Simulation summary

DFT (PBEsol) predicts that the band of the rock of CH3 bonded to Si (mixed with the wag of SiH2 bonded to C and Si; Si-C stretch of CH3 bonded to Si; the lower in wavenumber of 2 such; one mode per cell) at the reacting site after the step SiH3CH3(g) → SiH2CH3* + H* (at two bonded surface atoms (bare Si and bare Si)) on otherwise hydrogen-terminated Si(110) surface (1.3 nm² per periodic cell) (remark: not checked against measurements; the product may have lower forms; rough, from few k-points) has an absolute IR intensity A per cell (E ∥ surface, both directions summed) of 15 km/mol. DFT (PBEsol) predicts that the band of the O-H stretch of weakly hydrogen-bonded OH bonded to Si (one mode per cell) at the reacting site before the step O-H* + RuCp2 → O-Ru(C5H5)* + CpH on hydroxylated (101) face of α-cristobalite SiO<sub>2</sub> with 4.9 OH nm⁻² present as single silanols (1.6 nm² per periodic cell) (remark: not checked against measurements; rough, from few k-points) has an absolute IR intensity A per cell (E ∥ surface, both directions summed) of 540 km/mol.